| formula | space group | method | result |
|---|---|---|---|
| magnesium cadmium selenide (MgCdSe2) | P3m1, No. 156 | HSE06 | computed energy gap 2.36 eV |
| rubidium lead lanthanum chloride (RbPbLaCl6) | P-31c, No. 163 | r²SCAN+rVV10 | K_0 15 GPa |
| SrCaGe4 | Immm | r²SCAN | computed energy gap 0.00 eV |
| Ni12GeB5 | Immm | r²SCAN | mean Bader basin volume V_Bader of Ni 9.9 Å³; mean Bader basin volume V_Bader of Ge 12.3 Å³; mean Bader basin volume V_Bader of B 6.8 Å³ |